Simulation summary

Rh3Ga5 (P-1) by r2SCAN+rVV10 -> charge-current spin polarization Pj (majority spin positive) 0.0 %, root-mean-square Fermi speed ⟨v_F²⟩^(1/2) 2.80 10⁵ m/s, smallest unscreened plasma frequency for any polarisation direction 1.65 eV, ρ0λ 46.9 10⁻¹⁶ Ω m², resistivity–mean free path product along the most favorable axis 39.5 10⁻¹⁶ Ω m², ρλ figure of merit along the least favorable axis 59.9 10⁻¹⁶ Ω m²